Simulation summary

Within r²SCAN, InBi (indium monobismuthide) [#129] (+2% uniaxial deformation along [110], cell otherwise fixed) is found to have an energy relative to the unstrained structure of 2.262 meV/atom and a uniaxial stress (+ tensile, − compressive) of 1.094 GPa.
Sc4P3S [#65] was studied in LDA, where its DOS within ~0.2 eV of E_F equals 0.228 states/eV per atom.
alpha-plumbous oxide (uniaxially strained by +2% along [100]) was studied in LDA, where its m_h* (harmonic average over directions) equals 1.710 m0, its energy relative to the unstrained structure equals 0.232 meV/atom and its uniaxial stress (+ tensile, − compressive) equals 0.205 GPa.
C16H8F6O6S2 [P-1] (at 1 GPa) was studied in r2SCAN+D3(BJ) (remark: doubtful), where its m_h* (harmonic average over directions) equals 2.292 m0.
NbWMo [#67] (at 16 gigapascals) was studied in r²SCAN, where its volume equals 15.5 Å^3/atom.
Within r2SCAN+D3(BJ), BaIn2O4 [#166] is found to have a stiffness matrix element C44 of 36.92 GPa and a Poisson's ratio (Voigt–Reuss–Hill average) of 0.375.
Within HSE06, Sc6WO12 [#148] (at 4.5 gigapascals) is found to have a calculated band gap E_g of 4.21 eV.
TlAgMnSnBr6 [#146] was studied in MS2, where its total magnetic moment per atom equals 0.50 μ_B/atom.